With r2SCAN+D3(BJ), we obtain for Hf incorporated on the Sc sublattice in InZr4Sc in C2/m (1/6 substitution) a ΔE_sub of 0.40 eV. Calculations on the (010) CuLaO3 surface in Pbcm (film thickness 12.6 Å) with WC yield a calculated energy gap of 0.46 eV. Calculations on Zn incorporated on the Au sublattice (next to 1 Au, 4 Bi, 4 Cu and 1 Sn) in BiSnCu2Au2 in I4mm (1/10 substitution) with LDA (remark: doubtful: it includes the strain energy of another functional's geometry) yield a ΔE_sub of 0.10 eV. With r2SCAN, we obtain for Pt3Pb7 in Im-3m an atomic volume of 25.5 A^3/atom. With PBEsol, we obtain for Ni incorporated on the Co sublattice in AuPd9Co2 in P4/mmm (1/8 substitution) a ΔE_sub of -0.09 eV. Calculations on Cd substituting for Ti in Ti2AlC MAX phase in P63/mmc (1 in 16) with PBEsol yield a ΔE_sub of 3.77 eV. With v2-sregTM, we obtain for Cl substituting for O in Ba2YbReO6 in Fm-3m (1 in 24) a near-Fermi-level density of states (DOS, window half-width ≈ 0.4 eV) of 0.519 states/eV per atom. With LDA, we obtain for Ge incorporated on the Si sublattice in Sc6SiS5 in C2/m (1/4 substitution) a near-Fermi-level density of states (DOS, window half-width ≈ 0.4 eV) of 0.449 states/eV per atom. Calculations on the (001) ZrCu4S4 surface in I-42m (film thickness 5.3 Å) with HSE06 yield an ionization potential of 5.94 eV. Calculations on Ni2SnSe3 in P-3m1 with PBEsol yield a formation energy of -0.35 eV atom⁻¹. Calculations on a (100)-oriented surface of In3SbTe2 (IST) in Immm (film thickness 8.6 Å) with LDA yield a near-Fermi-level density of states (DOS, window half-width ≈ 0.2 eV) of 0.287 states/eV per atom. With WC, we obtain for the (0001) Sn3Pd2 surface in P6_3/mmc (film thickness 6.5 Å) an E_vac − EF of 3.96 eV. With LDA, we obtain for neutral antisite Ge on the Ru sublattice in Co3RuGe3Si in R3 (cell size N_atoms = 32) a near-Fermi-level density of states (DOS, window half-width ≈ 0.4 eV) of 0.493 states/eV per atom, a total magnetization of the cell of 0.001 Bohr magnetons and a largest atomic spin magnetic moment of 0.001 Bohr magnetons. Calculations on a neutral vacant In site (site 1 of 4) in Al2In4N5As in Cm (relative to the pure elements, supercell of 36 atoms) with r2SCAN-L (remark: doubtful: it includes the strain energy of another functional's geometry) yield a defect formation enthalpy ΔHf of 3.13 eV. Calculations on a neutral vacant Rh site in Zn3RhCa2 in R-3m (relative to the pure elements, supercell of 24 atoms) with r2SCAN-L yield a defect formation enthalpy ΔHf of 1.99 eV. With r2SCAN, we obtain for SnK2I6 in P2_1/c an electron effective mass m* of 0.69 m_0. With PBEsol, we obtain for In incorporated on the Zr sublattice in ferroelectric orthorhombic zirconium dioxide (1/8 substitution) a ΔE_sub of 7.80 eV. Calculations on the (100) surface of PtAu3 in I4/mmm (4.1 Å film) with r2SCAN yield an E_vac − EF of 5.51 eV. Calculations on neutral antisite Nb on the Hf sublattice in VNb2HfC4 in I4/mmm (relative to the pure elements, supercell of 32 atoms) with HSE06 (remark: doubtful: it includes the strain energy of another functional's geometry) yield a defect formation enthalpy ΔHf of 0.60 eV. With HSE06+D3(BJ), we obtain for a two-dimensional (2D) nanosheet of Pt2SSe3 in P2_1/m (number of layers: 2) (remark: doubtful: this k-mesh is coarse for a metal) an electron affinity of 4.49 eV. With AM05, we obtain for NiCdPd10 in C2/m a near-Fermi-level density of states (DOS, window half-width ≈ 0.4 eV) of 1.471 states/eV per atom, a spin polarization around the Fermi energy of -24.65 % and a largest atomic spin magnetic moment of 0.939 Bohr magnetons. With PET-OMat-S (machine-learned potential), we obtain for a neutral vacant Tb site in TbNaS2 in R-3m (relative to the pure elements, supercell of 28 atoms) a defect formation enthalpy ΔHf of 9.44 eV. With HSE12s, we obtain for MnTiS4 in P2/m a calculated energy gap of 0.00 eV. With MS-PBEl, we obtain for Cu2Co2Al7 in C2/m (remark: doubtful: it includes the strain energy of another functional's geometry) a formation energy of -0.29 eV atom⁻¹.